Calculated properties

crystal & case & theory & remark & isotropic hyperfine coupling constant of ¹⁷⁷Hf [MHz] & b(¹⁷⁷Hf) in A∥ = a + 2b [MHz] \\
\hline
monoclinic hafnium oxide & interstitial molybdenum atom (Mo_i), charge +2, spin 1, about Ci symmetry, nucleus: Hf with 7 O at 2.05 to 2.30 Å and 1 Mo at 2.56 Å, 2.56 Å from the atom with the most spin, mean of 2 alike & DD-PBE0 on HSE06 geometries & hardly checked against measurements for such a metal; the ground state is unsure; the isotropic part lacks core polarization & -3.15 & -0.17 \\